Simulation summary

## La2AlSi in P21/m, (100) facet, 5.8 Å thin film
PBEsol results
work function: 3.39 eV

## VP4 in C2/m, (001) facet, 19.5 Å thin film
r2SCAN-L results
work function: 5.32 eV

## SnGe8C in R3m, (11-20) facet, 5.9 Å thin film
PBEsol results
work function: 4.37 eV

## BaPdInSn2 in I4mm, (100) facet, 9.7 Å thin film
HISS results
work function: 3.64 eV

## HgP2 in Cm, (11-20) facet, 6.7 Å thin film
MS-PBEl results
work function: 4.73 eV

## YNbN2 in P63/mmc, (11-20) facet, 7.9 Å thin film
PBEsol results
work function: 3.15 eV

## CoNi in P-6m2, (11-20) surface, 6.1 Å film
PBEsol results
work function: 4.54 eV

## BaCaZn in P4/nmm, (101) facet, 11.1 Å thin film
v2-sregTM results
work function: 2.93 eV

## ZrTi2Sn2Se10, substitutional Ga on the Sn site (Ga_Sn) in a sheet, 1 out of 6
PBEsol results
work function: 5.59 eV

## Mg5Ga4Al4 in I4/m, (100) facet, 7.7 Å thin film
PBEsol results
work function: 3.82 eV

## Au8AgZn6 in R-3, (10-11) facet, 11.9 Å thin film
LDA results
remark: doubtful: the cells may differ in a second way, such as a distortion that only some of them made, so their differences needn't come from the stated change
work function: 4.38 eV

## orthorhombic UB2C, (001) facet, 12.2 Å thin film
r2SCAN+D4 results
work function: 4.45 eV

## LuPb2 in I4/mmm, (101) surface, 10.9 Å film
MS-B86bl results
work function: 3.60 eV

## Ta4WCr in P4/mmm, (110) facet, 9.0 Å thin film
r2SCAN results
work function: 4.76 eV

## BaYPd2Ga2 in P-3m1, (11-20) facet, 6.8 Å thin film
HSE06 results
work function: 3.12 eV

## SrPtAl2Si in I4mm, (100) facet, 6.3 Å thin film
SCAN+rVV10 results
work function: 3.99 eV